NiSi2 in Fm-3m, randomly placed Co atoms on Ni sites, 12.1 per 100 lattice sites, or 36% of the Ni sites / DFT-PBEsol / g(EF), electronic density of states per atom at the Fermi level: 0.13 states/(eV atom)